formula & symmetry & system & method & remark & result & lab value \\
\hline
La4Ge2Br3Cl & Cm & - & HSE06+D3(BJ) & - & calculated smallest direct gap 0.725 eV; hole mass (harmonic mean over directions) 0.745 m_e & - \\
AgInRuH$_6$ & P312, trigonal & - & mTASK & - & hole mass (harmonic mean over directions) 0.586 m_e & - \\
ordered YSc$_{0.5}$In$_{0.5}$N$_2$ & P4/mmm, tetragonal & -1% isotropic strain within the (001) plane & DFT-PBEsol & - & energy relative to the unstrained cell 3.368 meV/atom; mean in-plane stress, positive in tension -3.996 GPa & - \\
Mg$_2$GeO$_4$ & Imma, orthorhombic & - & DFT-HSE06 & - & calculated smallest direct gap 4.893 eV & Mg2GeO4 (spinel, Fd-3m): optical gap = 5.1 eV (film, spectroscopic ellipsometry) \\
ordered Cs$_{0.5}$Li$_{2.5}$Bi & P3m1, trigonal & - & DFT-PBEsol & without LO-TO splitting & top optical phonon 429 cm-1 & - \\
ordered Mg$_{0.75}$Hg$_{0.25}$O & C2/m, monoclinic & - & DFT-PBEsol & - & calculated band gap 0.96 eV & - \\
La$_2$EuCaMg$_2$ & I4/mmm, tetragonal & - & DFT-PBEsol & without LO-TO splitting & top optical phonon 205 cm-1 & - \\
211 MAX phase V$_2$AlC & - & -1.5% isotropic strain within the (10$\bar{1}$0) plane & DFT-r2SCAN & - & phonon-limited resistivity at 300 K 17.2 μΩ cm & unstrained V2AlC (211 MAX phase, P63/mmc): resistivity = 25 μΩ cm (300 K) \\
In$_2$GaBBi$_2$Sb$_2$ & Pmm2, orthorhombic & - & DFT (LDA) & - & calculated band gap 0.00 eV & - \\
ScGeSe$_3$ & Cmc2$_1$, orthorhombic & +1% isotropic strain within the (010) plane & rev-vdW-DF2 & - & density of states within about 0.2 eV of the Fermi level 0.278 states/eV per atom & - \\
TiV$_2$Co$_6$Sn$_3$ & Immm, orthorhombic & under 8 GPa & PBEsol+DMFT & - & largest lasting moment of a d shell in the paramagnet 0.647 μB; largest instantaneous moment of a d shell 1.944 μB; mass enhancement of the quasiparticles 1.997 & - \\
CsHSe & P$\bar{1}$, triclinic & - & DFT (LDA) & - & volume 30.4 Å³/atom & - \\
Hg$_2$Zn$_5$S$_5$Te$_2$ & R3m, rhombohedral & - & PET-OMat-S (machine-learned potential) & - & elastic constant C44 19.91 GPa; Poisson's ratio (Hill average) 0.314; longitudinal speed of sound in a polycrystal 3.865 km/s; transverse speed of sound in a polycrystal 2.013 km/s; elastic Debye temperature 230.3 K & - \\
Nb4Ti3Mo2 & P-3m1 & on the lattice of Nb4W3Mo2 & PBEsol+DMFT & - & largest lasting moment of a d shell in the paramagnet 0.291 μB; largest instantaneous moment of a d shell 1.755 μB; mass enhancement of the quasiparticles 1.177 & - \\
CsPH$_2$ & Imm2, orthorhombic & - & DFT-PBEsol & - & lowest optical phonon at the zone centre (negative if imaginary) 77.91 cm⁻¹; mean electronic relative permittivity 3.286; long-wavelength refractive index (mean over directions) 1.813 & - \\
Li2YGaTe4 & I-4 & - & DFT (LDA) & - & energy of formation -0.80 eV/atom & - \\
LaGaSe$_2$ & R$\bar{3}$m, rhombohedral & - & r²SCAN50 & - & calculated smallest direct gap 4.304 eV & - \\
ordered Zr$_{0.5}$Ti$_{0.5}$SiO$_4$ & I$\bar{4}$m2, tetragonal & - & vdW-DF-cx & - & volume 10.4 Å³/atom & - \\
Zr$_4$NiCu & P4/mmm, tetragonal & - & MACE-MPA-0 (machine-learned potential) & - & shear modulus (Hill average) 41.61 GPa; Young's modulus (Hill average) 111.7 GPa; elastic constant C11 184.8 GPa; elastic constant C12 80.88 GPa; elastic constant C13 102.2 GPa; elastic constant C33 131.8 GPa & - \\
Ba2BiTaO6 & R-3 & - & r²SCAN+rVV10 & - & volume 15.6 Å³/atom & - \\
MgGa2HfO6 & R3 & - & DFT (LDA) & - & calculated band gap 3.62 eV & - \\
BaSnSSe & Pmm2, orthorhombic & - & PET-OMat-S (machine-learned potential) & without LO-TO splitting & top optical phonon 200 cm-1 & - \\
ZrGeO$_4$ & I4$_1$md, tetragonal & constrained to the ZrPbO$_4$ lattice & DFT-HSE06 & - & calculated smallest direct gap 2.575 eV & - \\
ordered TiS$_{0.5}$Se$_{0.5}$Te & Pm, monoclinic & - & optB88-vdW & - & energy of formation -1.12 eV/atom & - \\